First-principles data

compound & symmetry & case & theory & result & experiment \\
\hline
silver & R$\bar{3}$m & - & r2SCAN meta-GGA & DOS within ~0.2 eV of E$_{F}$ 0.269 states/eV per atom; mean Fermi speed 13.78 10⁵ m/s & - \\
LaCu$_{2}$(10$\bar{1}$1) slab & P6/mmm & 10.5 Å thick film & DFT (PBEsol) & DOS within ~0.2 eV of E$_{F}$ 0.804 states/eV per atom & - \\
silica(010) slab & Pna2$_{1}$ & 14.1 Å thick film & HSE06@PBE & calculated band gap 5.72 eV & bulk SiO2 (phase not stated): band gap 8.6 eV (bulk) \\
Pb3SSeTe & I4mm & (100) surface, 4.4 Å film & HSE06 hybrid DFT & electron affinity (EA) 3.26 eV & - \\